Calculated properties

| Crystal | Case | Method | Remark | Thermochemical onset at 0 K [eV] |
|---|---|---|---|---|
| gas-phase ion-pair formation e⁻ + CH2=CHCN → CHCHCN⁺ (rearranged) + H⁻ + e⁻ | parent molecule: acrylonitrile | CCSD(T)//ωB97X-D3(BJ) | not checked against measurements | 13.11 |